Q: What does r2SCAN+rVV10 give for a pseudomorphic Os overlayer on Fe(110) (2-ML overlayer)?
A: The WF is 5.46 eV, the d_min between first-ML atoms and substrate Fe is 2.58 angstrom, the mean Bader charge per first-layer atom is -0.13 e, the layer-resolved Hirshfeld spin moment per atom of the top layer, absolute value is 0.15 μB and the first moment of the top layer's d-projected DOS relative to EF is -2.17 eV.

Q: What does PBEsol give for a 6-atom Ti cluster on the bare MgO(100) surface (minimum-energy configuration found, non-reacted with the surface) (remark: the same calculation in r2SCAN+rVV10 missed its lab check)?
A: The binding energy per atom relative to isolated adatoms (positive = bound) is 2.03 eV, the reaction energy for cluster(N) → cluster(N−1) + isolated adatom, all adsorbed is 2.31 eV, the E_form per atom (vs. bulk metal) is 1.87 eV, the Eb/n relative to isolated gas-phase atoms (positive = bound) is 3.95 eV, the dissociation energy into adsorbed 4-atom and 2-atom clusters is 2.90 eV and the dissociation energy into adsorbed 3-atom and 3-atom clusters is 3.88 eV.

Task: estimate the r2SCAN-D4/SMD//B3LYP-D4 result for Si–N bond cleavage by aqueous OH⁻ in the silicon nitride cluster model Si(NHSiH3)F2-NHSiH3 (explicit solvation by 3 further H2O, 1 mol dm⁻³ etchant, by an associative mechanism) (remark: this method missed its lab check; in ωB97M-V/SMD it lies below a neighboring minimum, so is no barrier from that side).
Answer: Gibbs free energy of TS3 (Si-N bond cleavage and H transfer) relative to the separated reactants at 25 °C -10.2 kJ/mol

Q: What does LDA + Kubo-Greenwood on PBEsol geometries give for O atoms randomly occupying interstitial sites in tetragonal Al-Zr compound Al3Zr (space group I4/mmm, #139) (D0₂₃-type, 5.8 for every 100 host lattice sites, no phonons, directionally averaged) (remark: not checked against measurements)?
A: The residual resistivity ρ0 is 140 uOhm cm and the concentration-normalised residual resistivity of the defects is 24 μΩ cm per % of sites.

Task: estimate the ωB97M-V//ωB97X-D3(BJ) result for the dissociative (e,2e) ionization of gas-phase Fe(PF3) to Fe⁺ and neutral PF3 (remark: not checked against measurements; a ground state's spin is unsure).
Answer: minimum energy thermochemically required for the reaction at 0 K 7.84 eV

Q: What does ωB97M-V//ωB97X-D3(BJ) give for gas-phase cleavage of the parent ion PH3⁺ into the fragment ion PH2⁺ and atomic H (remark: not checked against measurements)?
A: The 0 K dissociation energy is 3.34 eV.

Task: estimate the binary-encounter-Bethe (BEB) theory on Hartree-Fock orbitals with an ωB97M-V threshold result for gaseous SeO2F2 (name: difluorodioxoselenium) (remark: not checked against measurements).
Answer: total electron-impact ionization cross section at 15 eV 0.0794 Å², total electron-impact ionization cross section at 20 eV 0.743 Å², total electron-impact ionization cross section at 30 eV 2.74 Å², total electron-impact ionization cross section at 50 eV 5.11 Å², total electron-impact ionization cross section at 70 eV 6.16 Å² and total electron-impact ionization cross section at 100 eV 6.64 Å²

Q: What does harmonic transition-state theory on rev-vdW-DF2 give for the reaction Cu(hfac)2* → Cu(CF3C(O)CC(CF3)O)(hfac)* + H* on Al-terminated θ-CuAl2(001) (hfac: hexafluoroacetylacetonate) (remark: this method missed its lab check on barriers; the surface itself rearranges; it probably has a faster way to split)?
A: The log₁₀ of the forward rate constant kf (s⁻¹) at 200 °C is -8.8, the log₁₀ of the forward rate constant kf (s⁻¹) at 300 °C is -4.9, the log₁₀ of the forward rate constant kf (s⁻¹) at 400 °C is -2.2, the base-10 logarithm of the per-site reverse rate constant in s⁻¹ at 300 °C and unit coverages is 0.1 and the common logarithm of the reaction probability per molecule striking the surface from the gas at 300 °C is 0.0.

Q: What does scalar-relativistic ωB97M-V give for an isolated pair of neutral Re and Pb atoms (lowest electronic state found, classical scattering by the repulsive part of the potential, by centre-of-mass energy) (remark: not checked against measurements)?
A: The diffusion cross-section Q⁽¹⁾ at E = 100 eV is 6.05 Å², the diffusion cross-section Q⁽¹⁾ at E = 300 eV is 3.95 Å², the diffusion cross-section Q⁽¹⁾ at E = 1000 eV is 2.32 Å² and the diffusion cross-section Q⁽¹⁾ at E = 3000 eV is 1.35 Å².

Task: estimate the PBEsol ΔSCF on r2SCAN+rVV10 geometries result for an F atom (in F5Mo; bonded to Mo, and to Al of the surface; one of 4 alike) of the adsorbed product of the step MoF6 → MoF5* + F* on clean Al(111) surface (at a coverage of 0.91/nm²) (remark: not checked against measurements; the product may have lower forms).
Answer: chemical shift of the fluorine 1s binding energy relative to fluorine bonded to molybdenum in MoF6 vapour, corrected by adding the work function of the adsorbate-free surface -3.66 eV

Task: estimate the r²SCAN result for an O atom (bonded to 1 In and 2 Ga at 1.81 to 2.16 Å) in amorphous In-Ga oxide (In:Ga = 1:5) (defect-free, quenched sample 1) (remark: such values missed their lab check; a learned potential made the glass).
Answer: electric quadrupole coupling constant C_Q of the O-17 nucleus 6.30 MHz and quadrupole asymmetry parameter η 0.62

Task: estimate the r²SCAN result for Pca2₁ HfO2 with 3.12% Ca on cation sites, compensated by vacancies on 1.56% of O sites (Hf31CaO63 SQS (one configuration), (001) film, in-plane strain +2% biaxial, single domain, long axis labelled 1, polarization axis labelled 3 with its sense taken from the fluorite parent) (remark: not checked against measurements).
Answer: stress-form piezoelectric constant (e33) -2.02 C/m², stress-form piezoelectric constant (e31) -3.45 C/m², stress-form piezoelectric constant (e32) -1.99 C/m², stress-form piezoelectric constant (e15) -0.68 C/m² and stress-form piezoelectric constant (e24) 0.32 C/m²